Computed values

the Sc-Pd-Au compound ScPdAu (space group Cmcm) was studied in r²SCAN, where its interband ε2 (0.5 eV) equals 90, its interband ε2 (0.75 eV) equals 41, its interband ε2 (1 eV) equals 22, its interband ε2 (1.25 eV) equals 18, its interband ε2 (1.5 eV) equals 12 and its interband ε2 (2 eV) equals 9.6.
Within r²SCAN, K$_{3}$B$_{3}$O$_{4}$(OH)$_{4}$·2H$_{2}$O (space group Cmc2$_{1}$) is found to have a distance to the next valence band of 0.00 eV.